Calculated properties

tetragonal TaYO4(100) surface (I-4m2), 8.0 Å slab
functional: SCAN
EA: 2.92 eV